Simulation summary

| formula | case | functional | remark | result |
|---|---|---|---|---|
| the aqueous cleavage of the Si-H bond of Si(OSiH3)(SiH3)2-H (a cluster model of silicon's native oxide) by F⁻ | 3 further explicit waters, etchant at 1 mol/L, associative path | r2SCAN-D4/SMD//B3LYP-D4 | this method missed its lab check; the change with temperature is unreliable | log10 of the Eyring rate constant per bond (s⁻¹) at 80 °C and 1 M etchant 0.9 |
| Si–N bond-breaking reaction of Si(OH)3-NH2 (a cluster representing silicon nitride) with F⁻ and NH4⁺ in water | 3 more waters included explicitly, 1 mol dm⁻³ etchant with its components already associated, proceeds associatively | PBE0-D3(BJ)/SMD//B3LYP-D4 | this method missed its lab check; the change with temperature is unreliable; ωB97M-V's Si-N barriers are far below those from measured etch rates | log10 of the Eyring rate constant per bond (s⁻¹) at 80 °C and 1 M preassociated etchant 5.0 |
| oxidation by aqueous H2O2 of the Si–Si bond in silicon modeled as a Si(OH)3–SiH3 cluster | stepwise oxidation, etchant concentration 1 mol/L, no extra explicit H2O | DLPNO-CCSD(T)/CBS//B3LYP-D4 plus ωB97M-V/SMD solvation | this method missed its lab check; the change with temperature is unreliable | log10 of the Eyring rate constant per bond (s⁻¹) at 80 °C and 1 M etchant -7.8 |
| Sn–O bond-breaking step in the wet etching of SnO2 (modeled by the Sn(OH)3-OSn(OH)3 cluster) by aqueous HO2⁻ with retention of the etchant's O–O bond | microsolvated by 3 extra waters, 1 mol/L etchant, metal binds the entering ligand first | ωB97M-V/C-PCM//B3LYP-D4 | this method missed its lab check; the change with temperature is unreliable; the metal has fewer neighbors than in many solids, so may react far more easily than its film; the metal may hold too few waters; ωB97M-V's barriers on metals are below measured ones; forms with a further bridge, which can be much lower, were left out | log10 of the Eyring rate constant per bond (s⁻¹) at 80 °C and 1 M etchant 6.7 |
| the aqueous cleavage of the Sn-O bond of Sn(OH)3-OSn(OH)3 (a cluster model of SnO2) by HBr | 3 further explicit waters, etchant at 1 mol/L, its parts already together, a path on which the metal first binds the new group | LC-ωPBE-D3(BJ)/SMD//B3LYP-D4 | this method missed its lab check; the change with temperature is unreliable; the metal has fewer neighbors than in many solids, so may react far more easily than its film; the metal may hold too few waters; ωB97M-V's barriers on metals are below measured ones; forms with a further bridge, which can be much lower, were left out | log10 of the Eyring rate constant per bond (s⁻¹) at 80 °C and 1 M preassociated etchant 5.2 |
| cleavage of the Si–Ge bond by aqueous OH⁻ in the SiH2(OH)-GeH3 cluster model of SiGe | 3 additional explicit water molecules, 1 M etchant, associative mechanism | PBE0-D3(BJ)/SMD//B3LYP-D4 | this method missed its lab check; the change with temperature is unreliable; ωB97M-V's barriers for Ge and SiGe are far above those from measured etch rates | log10 of the Eyring rate constant per bond (s⁻¹) at 80 °C and 1 M etchant 3.1 |
| the aqueous cleavage of the Si-N bond of SiF3-NHSiH3 (a cluster model of silicon nitride) by water (helped by acetic acid) | 3 further explicit waters, etchant at 1 mol/L, associative path | r2SCAN-D4/SMD//B3LYP-D4 | this method missed its lab check; the change with temperature is unreliable; ωB97M-V's Si-N barriers are far below those from measured etch rates | log10 of the Eyring rate constant per bond (s⁻¹) at 80 °C and 1 M etchant 7.7 |
| the aqueous cleavage of the Si-N bond of Si(NH2)(OH)2-NH2 (a cluster model of silicon nitride) by F⁻ | 3 further explicit waters, etchant at 1 mol/L, associative path | LC-ωPBE-D3(BJ)/SMD//B3LYP-D4 | this method missed its lab check; the change with temperature is unreliable; ωB97M-V's Si-N barriers are far below those from measured etch rates | log10 of the Eyring rate constant per bond (s⁻¹) at 80 °C and 1 M etchant 1.3 |
| solution-phase oxidation by HO2⁻ of the Ge–Si linkage in Ge(SiH3)(OH)2–SiH3 (a cluster mimicking SiGe, with water as solvent) | microsolvated by 4 additional H2O, c(etchant) = 1 mol/L, oxidation in multiple steps | ωB97M-V/C-PCM//B3LYP-D4 | this method missed its lab check; the change with temperature is unreliable; ωB97M-V's barriers for Ge and SiGe are far above those from measured etch rates | log10 of the Eyring rate constant per bond (s⁻¹) at 80 °C and 1 M etchant 10.0 |
| cleavage of the Si–Si bond in the Si cluster model SiH2(OH)-Si(OH)3 by aqueous OH⁻ | 3 additional explicit water molecules, 1 M etchant, associative mechanism | DLPNO-CCSD(T)/CBS//B3LYP-D4 plus ωB97M-V/SMD solvation | this method missed its lab check; the change with temperature is unreliable | log10 of the Eyring rate constant per bond (s⁻¹) at 80 °C and 1 M etchant 4.7 |
| the aqueous cleavage of the Si-N bond of Si(CH3)(OH)2-NHSiH3 (a cluster model of SiCN) by OH⁻ | 3 further explicit waters, etchant at 1 mol/L, associative path | ωB97M-V/C-PCM//B3LYP-D4 | this method missed its lab check; the change with temperature is unreliable; ωB97M-V's Si-N barriers are far below those from measured etch rates | log10 of the Eyring rate constant per bond (s⁻¹) at 80 °C and 1 M etchant 1.0 |
| Si–O bond cleavage in Si(OSiH3)(OH)2-OSiH3 (a cluster model of SiO2) by H2SO4 in aqueous solution | 3 more waters included explicitly, 1 mol dm⁻³ etchant with its components already associated, proceeds associatively | r2SCAN-D4/SMD//B3LYP-D4 | this method missed its lab check; the change with temperature is unreliable | log10 of the Eyring rate constant per bond (s⁻¹) at 80 °C and 1 M preassociated etchant 0.7; log10 of the Eyring rate constant per bond (s⁻¹) at 160 °C and 1 M preassociated etchant 1.0 |
| Si–H bond scission by F⁻(aq) in the silicon model cluster Si(SiH3)3–H | with 3 extra water molecules treated explicitly, 1 mol L⁻¹ etchant, direct pathway involving no adduct | r2SCAN-D4/SMD//B3LYP-D4 | this method missed its lab check; the change with temperature is unreliable | log10 of the Eyring rate constant per bond (s⁻¹) at 80 °C and 1 M etchant -6.6 |
| Ge–H bond cleavage in the germanium cluster model Ge(GeH3)3-H by OH⁻ in aqueous solution | with 3 extra water molecules treated explicitly, 1 mol L⁻¹ etchant, direct pathway involving no adduct | PBE0-D3(BJ)/SMD//B3LYP-D4 | this method missed its lab check; the change with temperature is unreliable; rough, as its top isn't a saddle; ωB97M-V's barriers for Ge and SiGe are far above those from measured etch rates | log10 of the Eyring rate constant per bond (s⁻¹) at 80 °C and 1 M etchant -7.9 |
| oxidative reaction of CH3C(O)OOH with the Ge–Ge linkage of GeH(GeH3)F–GeH3 (a molecular model of germanium) in aqueous medium | microsolvated by 3 additional H2O, c(etchant) = 1 mol/L, oxidation in multiple steps | r2SCAN-D4/SMD//B3LYP-D4 | this method missed its lab check; the change with temperature is unreliable; ωB97M-V's barriers for Ge and SiGe are far above those from measured etch rates | log10 of the Eyring rate constant per bond (s⁻¹) at 80 °C and 1 M etchant 0.9 |
| the aqueous cleavage of the Ga-O bond of [Ga(OH)3-OSi(OH)3]⁻ (a cluster model of a silicate of Ga) by HF with H3O⁺ | 3 further explicit waters, etchant at 1 mol/L, its parts already together, a path on which the metal first binds the new group | ωB97M-V/C-PCM//B3LYP-D4 | this method missed its lab check; the change with temperature is unreliable; the metal has fewer neighbors than in many solids, so may react far more easily than its film; the metal may hold too few waters; ωB97M-V's barriers on metals are below measured ones; forms with a further bridge, which can be much lower, were left out | log10 of the Eyring rate constant per bond (s⁻¹) at 80 °C and 1 M preassociated etchant 8.1 |